Simulation summary

We ran LDA on a 2D form of 4H-gallium selenide (1 layer) and found that its electron affinity is 4.2 eV. Measurements on GaSe (phase not stated) find an electron affinity of 3.35 eV.
We ran PBE+D3(BJ) on the (110) face of zinc blende tin carbide (8.9 Å film, hydrogen-capped) and found that its electron affinity is 2.7 eV.